## alpha-cristobalite SiO2 (101) surface, single silanol coverage 4.9 /nm², reaction O-Co(C5H5)* + H2O → O-Co(OH)* + CpH (co-reactant's ligand exchange; following O-H* + CoCp2 → O-Co(C5H5)* + CpH; the grafted Co is bonded to one O and one OH of the surface), 1.63 nm² surface cell
rev-vdW-DF2//r2SCAN+rVV10 results
remark: r2SCAN+rVV10 missed its lab check on barriers; a spin crossing wasn't calculated; the reference surface isn't in its lowest form; the reference surface relaxed to a lower form
transition state energy with respect to the isolated reactants: 0.39 eV
Ea,rev (from adsorbed products): 0.45 eV

## clean Mo(110), reaction Ru(EtCp)2 → C14H17Ru* + H* (by C-H scission; Ru(EtCp)2 = bis(ethylcyclopentadienyl)ruthenium) at a full inhibitor layer of acetylacetone (enol) (bound by Hacac → C5H7O2* + ½ H2; 3.3 per nm²), 1.54 nm² supercell
r2SCAN+rVV10 results
remark: not checked against measurements
TS energy relative to separated reactants: 2.00 eV
activation energy Ea referenced to the adsorbed state: 2.68 eV
change in transition-state energy due to the inhibitor (inhibited − uninhibited, most favorable site on each): 5.10 eV
energy of the adsorbed products relative to the separated reactants: 1.13 eV

## β-Si3N4(0001) with 6.0 OH and 6.0 NH per nm², reaction O-H* + HfCl4 → O-HfCl3* + HCl at a full inhibitor layer of bis(dimethylamino)dimethylsilane (bound by SiMe2(NMe2)2 + H* → SiC4H12N* + C2H7N; 2.0 per nm²), less one molecule per cell,, 1.50 nm² cell
rev-vdW-DF2//r2SCAN+rVV10 results
remark: not checked against measurements; from a constrained structure, not a true saddle; the slab has a lower form
TS energy relative to separated reactants: -0.06 eV
activation energy Ea referenced to the adsorbed state: 1.38 eV
change in transition-state energy due to the inhibitor (inhibited − uninhibited, most favorable site on each): -0.36 eV

## clean W(110), reaction Hf(NMe2)4 → Hf(NMe2)3* + NMe2* (Hf(NMe2)4 = tetrakis(dimethylamido)hafnium) at a full inhibitor layer of benzenethiol (bound by PhSH → C6H5* + S* + ½ H2; 2.0 per nm²), 1.48 nm² supercell
r2SCAN+rVV10 results
remark: not checked against measurements; the inhibitors move aside, over an unknown barrier
TS energy relative to separated reactants: 0.26 eV
activation energy Ea referenced to the adsorbed state: 1.27 eV
change in transition-state energy due to the inhibitor (inhibited − uninhibited, most favorable site on each): 3.85 eV
energy of the adsorbed products relative to the separated reactants: -0.90 eV

## bare TiN(100), reaction Mo(NtBu)2(NMe2)2 → Mo(NtBu)2(NMe2)* + NMe2* (Mo(NtBu)2(NMe2)2 = bis(tert-butylimido)bis(dimethylamido)molybdenum) at a full inhibitor layer of ethanol (bound by EtOH → C2H5O* + ½ H2; 6.7 per nm²), less one molecule per cell,, 1.78 nm² cell
rev-vdW-DF2//r2SCAN+rVV10 results
remark: not checked against measurements
TS energy relative to separated reactants: 1.58 eV
activation energy Ea referenced to the adsorbed state: 2.14 eV
change in transition-state energy due to the inhibitor (inhibited − uninhibited, most favorable site on each): 3.76 eV

## F-doped silicon oxide (SiOF) with 7 at.% F (amorphous Si36F8O68 model), reaction Si-F + HF → Si-F + HF of one molecule with one Si-F bond, r(Si–F) = 1.59 Å, one bond selected for low E_product, attacked Si CN = 1 (F) + 3 (O), leaving F CN = 1 (Si)
r2SCAN on r2SCAN+rVV10 geometries results
remark: barely checked against measurements; the glass is a bond-switching model; probably about 0.2 eV too low, to judge by coupled cluster on molecules
relative TS energy ΔETS (w.r.t. the gas-phase reactant and guest-free glass): 1.31 eV
energy barrier relative to the most stable pre-reaction complex at the bond: 1.64 eV

## amorphous HfO2 surface with an OH density of 6.7 nm⁻², reaction Hf(NEtMe)4 → HfC12H32N4(H)* (in which the surface's O-H bond parts, with what it took from the surface in brackets; Hf(NEtMe)4 = tetrakis(ethylmethylamido)hafnium) at a full inhibitor layer of aniline (bound by aniline + OH* → C6H6N* + H2O; 4.2 per nm²), 1.19 nm² supercell
rev-vdW-DF2//r2SCAN+rVV10 results
remark: not checked against measurements; a surface atom is drawn up, over an unknown barrier; an unconfirmed saddle; one patch of a glass that a learned potential made
TS energy relative to separated reactants: 1.30 eV
change in transition-state energy due to the inhibitor (inhibited − uninhibited, most favorable site on each): 2.53 eV

## clean Ru(0001), reaction Hf(NMe2)4 → C8H23HfN4* + H* (by C-H scission; Hf(NMe2)4 = tetrakis(dimethylamido)hafnium) at a full inhibitor layer of 1,2,4-triazole (bound by triazole → C2H3N3*; 3.8 per nm²), less one molecule per cell,, 1.57 nm² supercell
rev-vdW-DF2//r2SCAN+rVV10 results
remark: not checked against measurements; an unconfirmed saddle
TS energy relative to separated reactants: -0.26 eV
activation energy Ea referenced to the adsorbed state: 0.54 eV
change in transition-state energy due to the inhibitor (inhibited − uninhibited, most favorable site on each): 2.58 eV

## hydroxylated monoclinic ZrO2(-111), with 4.5 bridging OH per nm², reaction Ru(tmm)(CO)3 → Ru(tmm)(CO)2* + CO (Ru(tmm)(CO)3 = tricarbonyl(trimethylenemethane)ruthenium) at a full inhibitor layer of butanethiol (bound by BuSH + OH* → C4H9S* + H2O; 3.0 per nm²), 1.33 nm² cell
optB88-vdW//r2SCAN+rVV10 results
remark: not checked against measurements; an unconfirmed saddle
TS energy relative to separated reactants: 0.88 eV
activation energy Ea referenced to the adsorbed state: 1.83 eV
change in transition-state energy due to the inhibitor (inhibited − uninhibited, most favorable site on each): 0.25 eV

## amorphous Al2O3 surface with an OH density of 7.2 nm⁻², reaction O-H* + WCl5 → O-WCl4* + HCl at a full inhibitor layer of (dimethylamino)trimethylsilane (bound by SiMe3(NMe2) + H* → SiC3H9* + C2H7N; 2.7 per nm²), 1.11 nm² supercell
optB88-vdW//r2SCAN+rVV10 results
remark: not checked against measurements; from a constrained structure, not a true saddle; one patch of a glass that a learned potential made; the slab has a lower form
TS energy relative to separated reactants: 0.57 eV
activation energy Ea referenced to the adsorbed state: 1.45 eV
change in transition-state energy due to the inhibitor (inhibited − uninhibited, most favorable site on each): 1.98 eV

## clean Cu(111), reaction Hf(NMe2)4 → C8H23HfN4* + H* (by C-H scission; Hf(NMe2)4 = tetrakis(dimethylamido)hafnium) at a full inhibitor layer of HCOOH (bound by HCOOH → CHO2* + ½ H2; 6.7 per nm²), 1.48 nm² supercell
r2SCAN+rVV10 results
remark: not checked against measurements; an unconfirmed saddle; the inhibitors move aside, over an unknown barrier
TS energy relative to separated reactants: -0.47 eV
activation energy Ea referenced to the adsorbed state: 0.42 eV